Computed values

Formula, Space group, Theory, Result
Er₃Ru₄Si₁₂, Cmce, r2SCAN, elastic stiffness C44 97.7 GPa; elastic stiffness C55 97.6 GPa; elastic stiffness C66 94.8 GPa
BaMnBiF, P4/nmm, r2SCAN+rVV10, magnetic moment 0.00 μB per atom
GdAg₂Si₂, I4/mmm, r2SCAN, "lightness in the CIE L*a*b* color space 75; CIELAB a* (+ red, − green) 0.00; color parameter b* 3; CIELAB chroma C* 3"
Li₂Ga₂GeS₆, Fdd2, r2SCAN, mean Bader basin volume V_Bader of Li 4.5 Å3; mean Bader basin volume V_Bader of Ga 12.0 Å3; mean Bader basin volume V_Bader of Ge 12.7 Å3; mean Bader basin volume V_Bader of S 32.3 Å3
Ba₄Ta₂WO₁₂, R3m, r2SCAN, electric field gradient (EFG) Vzz at tungsten nuclei 14.7 ×10²¹ V/m²; EFG asymmetry parameter η at the W site 0.00
La₃Au₄Al₄, Immm, r2SCAN, n(La 5d) per atom summed over filled states 2.1; occupied La 5d band center relative to the Fermi level -2.26 eV; n(La 4f) per atom summed over filled states 0.2; occupied La 4f band center relative to the Fermi level -1.80 eV; n(Au 5d) per atom summed over filled states 9.5; occupied Au 5d band center relative to the Fermi level -5.30 eV
Sr₂ScZrAs₄, P2/m, r2SCAN+rVV10, imaginary part of the interband dielectric function at 3 eV 5.1; imaginary part of the interband dielectric function at 5 eV 9.7
Cs₄MnAs₂Cl₁₂, R-3m, r2SCAN+U+rVV10, electric field gradient (EFG) Vzz at manganese nuclei -0.25 ×10²¹ V/m²; EFG asymmetry parameter η at the Mn site 0.01; magnitude of CQ(Mn) 2.00 MHz; maximum manganese nuclear quadrupole resonance (NQR) frequency 0.600 MHz; electric field gradient (EFG) Vzz at arsenic nuclei -5.80 ×10²¹ V/m²; EFG asymmetry parameter η at the As site 0.01